Computed values

With PBE0, we obtain for BeAg2SnTe3Se (space group P1, no. 1) a calculated smallest direct gap of 1.936 eV.